First-principles data

With HSE06, we obtain for B₈La₉Na₃O₂₇ in P-62m, no. 189 a calculated min. direct gap of 5.69 eV and a calculated band gap including spin-orbit coupling of 5.70 eV.

Calculations on SrAu3Zn2 in Cmcm with r2SCAN yield a Drude plasma frequency of 4.18 eV, an rms Fermi velocity ⟨v_F²⟩^(1/2) of 6.88 ×10⁵ m/s, a product of electrical resistivity ρ and carrier mean free path λ of 20.8 ×10⁻¹⁶ Ω m², a lowest free-carrier plasma energy of 3.40 eV, a maximum plasma frequency of 4.98 eV and a ρλ product along the best axis of 15.2 ×10⁻¹⁶ Ω m².

With HSE06, we obtain for Cl₆K₃Np in R-3, no. 148 a calculated energy band gap of 3.82 eV.

Calculations on AlGe₃Pd₄Y₂ in P-4m2, no. 115 with r2SCAN yield a nearest-neighbour Pd–Ge distance of 2.43 angstrom, a nearest-neighbour Pd–Al distance of 2.51 angstrom and a nearest-neighbour Y–Ge distance of 3.18 angstrom.